Computed values

[HISS] O vacancy with added N near the interface of monoclinic HfO₂(001) on amorphous SiO₂, 0.6 Å into the amorphous SiO2 from interface 1 (remark: one site in one model; shallow levels aren't counted; the defect moves or rebonds away from this site; includes a wider rearrangement of the stack; a more oxidized form may be more stable; its depth differs with its charge): stable charge state with the Fermi level at the VBM of monoclinic HfO₂ = 3 e, stable charge with the Fermi level at the CBM of monoclinic HfO₂ = -1 e